First-principles data

Task: estimate the r2SCAN-D4//ωB97X-D3(BJ) result for the gas-phase DI channel e⁻ + OsS3 → 2e⁻ + OsS2⁺ + S (remark: not checked against measurements).
Answer: thermochemical threshold energy at 0 K 13.67 eV

Task: estimate the CCSD(T)//ωB97X-D3(BJ) result for the gas-phase DI channel e⁻ + AsF2Br → 2e⁻ + AsF2⁺ + Br (remark: not checked against measurements).
Answer: thermochemical threshold energy at 0 K 11.84 eV

Q: What does ωB97M-V//ωB97X-D3(BJ) give for electron-impact ion-pair formation from gas-phase WF4(NH2) yielding WF4⁺ and NH2⁻ (remark: not checked against measurements)?
A: The thermochemical threshold energy at 0 K is 11.95 eV.

Task: estimate the CCSD(T)//ωB97X-D3(BJ) result for dissociative electron attachment to gas-phase IrO2H yielding O⁻ and Ir(O)H (remark: not checked against measurements; some of this molecule's thresholds have a large triples correction).
Answer: thermochemical threshold energy at 0 K 4.73 eV

Task: estimate the r2SCAN-D4//ωB97X-D3(BJ) result for the ZrI2⁻ + O dissociation channel of electron attachment to an isolated ZrOI2 molecule (remark: not checked against measurements; a ground state's spin is unsure).
Answer: thermochemical threshold energy at 0 K 6.10 eV

Q: What does B2GP-PLYP-D3(BJ)//ωB97X-D3(BJ) give for the CF3SO3⁻ + H dissociation channel of electron attachment to an isolated CF3SO3H molecule (parent molecule: trifluoromethanesulfonic acid) (remark: not checked against measurements)?
A: The thermochemical threshold energy at 0 K is -0.71 eV.

Q: What does PBE0-D3(BJ)//ωB97X-D3(BJ) give for the appearance of Cl⁺ from gaseous C2F5Cl under electron impact (co-products: C2F5 + 2 e⁻) (parent molecule: chloropentafluoroethane)?
A: The thermochemical threshold energy at 0 K is 16.49 eV.

Q: What does r2SCAN-D4//ωB97X-D3(BJ) give for the gas-phase dissociative ionization e⁻ + TeMe(SH) → TeMe⁺ + SH + 2 e⁻ (remark: not checked against measurements)?
A: The thermochemical threshold energy at 0 K is 10.49 eV.

Q: What does PBE0-D3(BJ)//ωB97X-D3(BJ) give for the gas-phase DI channel e⁻ + CBr2I → 2e⁻ + CBrI⁺ + Br (remark: not checked against measurements)?
A: The thermochemical threshold energy at 0 K is 10.89 eV.

Task: estimate the B2GP-PLYP-D3(BJ)//ωB97X-D3(BJ) result for the gas-phase dissociative ionization e⁻ + MoCl4(PMe3)2 → MoCl3(PMe3)2⁺ + Cl + 2 e⁻ (remark: not checked against measurements).
Answer: thermochemical threshold energy at 0 K 9.16 eV

Task: estimate the PBE0-D3(BJ)//ωB97X-D3(BJ) result for the polar dissociation of an isolated ZrCl4(C2H4) molecule to ZrCl3(C2H4)⁺ and Cl⁻ by electron impact (remark: not checked against measurements).
Answer: thermochemical threshold energy at 0 K 7.63 eV

Q: What does ωB97M-V//ωB97X-D3(BJ) give for the gas-phase DI channel e⁻ + CrOCl3 → 2e⁻ + CrOCl2⁺ + Cl (remark: not checked against measurements)?
A: The thermochemical threshold energy at 0 K is 12.70 eV.